Formula, Case, Functional, Result
m-hafnium(IV) oxide, "V_O-V_O associate, charge +1, spin 1/2, on the O site with 4 Hf at a mean 2.20 Å and the O site with 3 Hf at a mean 2.08 Å, about C1 symmetry, nucleus: O with 3 Hf at 2.05 to 2.10 Å, 3.64 Å from the atom with the most spin", HSE06, isotropic ¹⁷O hyperfine coupling a -7.37 MHz; axial ¹⁷O hyperfine coupling b (A∥ = a + 2b) -2.49 MHz; quadrupole coupling eQVzz/h of ¹⁷O 0.77 MHz; field-gradient asymmetry η 0.83; net spin on the atom (in its Voronoi cell) 0.035 electrons; net s spin on the atom (in its PAW sphere) 0.001 electrons
gaseous VCl3(NHMe), name: trichloro(methylamido)vanadium, ωB97M-V//ωB97X-D3(BJ), V 3d share of the extra electron's orbital in the relaxed anion 64 %; Cl 3p share of the extra electron's orbital in the relaxed anion 17 %; N 2p share of the extra electron's orbital in the relaxed anion 14 %; root-mean-square radius of the extra electron's orbital in the relaxed anion 1.5 Å